Within r2SCAN+rVV10, the reaction O-H* + O-Hf(NEtMe)3* → (O)2Hf(NEtMe)2* + HNEtMe (later ligand exchange; following O-H* + Hf(NEtMe)4 → O-Hf(NEtMe)3* + HNEtMe; the grafted Hf is bonded to two O of the surface) on hydroxylated (-111) surface of monoclinic ZrO₂, bearing 4.5 bridging OH groups per square nanometre (1.33 nm² cell) is found to have a transition-state Bader charge of the reacting Zr atom of 2.65 e, a transition-state Bader charge of the reacting O atom of -1.30 e, a transition-state Bader charge of the reacting H atom of 0.56 e, a transition-state Bader charge of the reacting Hf atom of 2.51 e and a transition-state Bader charge of the reacting N atom of -1.24 e.